Simulation summary

- ordered Al0.625Ga0.375Sb0.5As0.5 (Cm): SevenNet-l3i5+D3(BJ) (machine-learned potential) E_form -0.07 eV atom⁻¹
- ZnGeSbAs (I212121): DFT-LDA (remark: doubtful: it includes the strain energy of another functional's geometry) mixing energy relative to ZnGeAs2 and ZnGeSb2 in the I-42d structure 26.85 meV atom⁻¹
- TaSn2Se6, sheet: hybrid DFT (HSE06) E_vac − EF 5.33 eV
- TiV2 (I4/mmm), (110) surface, 4.3 Å film: HSEsol (remark: doubtful: it includes the strain energy of another functional's geometry) specific surface energy 2.49 J/m²
- Pt7Rh2 (P-31m), Co(Pt) defect (next to 6 Pt and 6 Rh), on 1 of 21 sublattice sites: DFT (r2SCAN) lattice constant a 4.781 angstrom, c-axis length 6.779 angstrom, mean dopant-site bond length (CN = 12) 2.707 angstrom, relative change in volume per atom -0.280 %
- LiAgGa2S4 (I-4): rSCAN (remark: doubtful) hole conductivity effective mass (directional harmonic mean) 1.804 m0
- Sc4GeTeSe2 (P2/m), V(Sc)^{0} defect (next to 2 Ge, 3 Se and 1 Te), 32 atoms/cell: optB88-vdW density of states within about 0.4 eV of the Fermi energy 0.392 states/eV per atom
- GaRh2V (P4/mmm), Ru(Rh) defect, on 1 of 16 sublattice sites: DFT (r2SCAN) (remark: doubtful: the cells may differ in a second way, such as a distortion that only some of them made, so their differences needn't come from the stated change) lattice constant a 2.828 angstrom, c-axis length 6.741 angstrom, mean dopant-site bond length (CN = 12) 2.713 angstrom, relative change in volume per atom 0.070 %
- GaZn2CuSe4 (R3m): DFT (r2SCAN) density of states within about 0.4 eV of the Fermi energy 0.206 states/eV per atom
- MnCo4AgTe8 (F-43m): sX-LDA computed bandgap 0.00 eV
- BaCaCdAsBi (Cmc21): DFT (r2SCAN) volume 31.8 Å3/atom
- BiLi2CsBr6 (11-20) (R-3), 6.9-Å-thick slab: DFT (r2SCAN) CBM depth below vacuum 3.56 eV
- InBi2SbTe6 (010) (Imm2), 12.7-Å-thick slab: hybrid DFT (HSE06) (remark: doubtful: the cells may differ in a second way, such as a distortion that only some of them made, so their differences needn't come from the stated change) E_vac − EF 4.43 eV
- ordered In0.2Al0.8As0.2Sb0.4P0.4 (Imm2): r2SCAN+D3(BJ) computed bandgap 1.09 eV
- AgHg3BiO6 (R-3c): SCAN+rVV10 electron band mass 0.63 m0
- Ag2HPS4 (P1), Ge(P) defect, on 1 of 4 sublattice sites: r2SCAN+D3(BJ)-ATM energy of substitution 0.63 eV
- Cr3V (110) (Cmcm), 9.3-Å-thick slab: hybrid DFT (HSE06) computed bandgap 0.00 eV
- CuGdO2, (11-20) surface slab, ~7 Å thick, indexed on the ordered crystal's axes, outermost Gd replaced by Ga: HISS ionization energy 6.58 eV
- Zn5Ag2Rh (100) (I4/mmm), 3.9-Å-thick slab: hybrid DFT (HSE06) computed bandgap 0.00 eV
- Sc3Pt2Au (P4/mmm), neutral Pt vacancy, 24-atom cell: r2SCAN+SOC (remark: doubtful: the average over energy may be far from the value at the Fermi level itself, and can even change the other way) density of states within about 0.4 eV of the Fermi energy 0.618 states/eV per atom
- Zn2Cd4SeS3Te2 (Cm): DFT (PBEsol) mass density 5.302 g/cc, mean NN distance 2.534 angstrom, lattice constant a 22.14 angstrom, cell parameter along the b axis 4.179 angstrom, c-axis length 7.236 angstrom, interaxial angle β in the conventional cell 109.0 degrees
- MnHf6As2 (P-62m): PBEsol+DMFT largest paramagnetic-state d-shell local moment at long times 0.812 Bohr magnetons, largest instantaneous d-shell moment m_inst 2.114 Bohr magnetons
- Al4Pt2RhRu (110) (P4mm), 8.7-Å-thick slab: r2SCAN+SOC E_vac − EF 4.84 eV
- AgAu3La2 (Fmmm), Cd(Au) defect (site 1 of 2), on 1 of 18 sublattice sites: DFT (r2SCAN) (remark: doubtful) energy of substitution 0.59 eV